| compound | system | method | remark | ⁷¹Ga quadrupolar coupling constant C_Q [MHz] | EFG tensor asymmetry |
|---|---|---|---|---|---|
| glassy InGaZnO4 | Ga atom (neighbours O at 1.86, 1.89, 1.94, 2.07 and 2.08 Å; nearest metal Ga at 3.05 Å; 2.65 Å from the defect) at interstitial H (charge +1; as a hydroxyl; nearest metals Ga at 2.4 Å, Ga at 2.7 Å, Zn at 2.7 Å, Ga at 2.8 Å and Ga at 3.2 Å) | HSE06 on r2SCAN geometries | such values missed their lab check; a learned potential made the glass; includes a lasting rearrangement of the glass; the sign means little, as η is near 1 | 31.1 | 0.94 |